First-principles data

formula, space group, system, functional, electron work function [eV]
CoGa3(100) surface, No. 136, 15.7 Å thick film, LDA, 4.5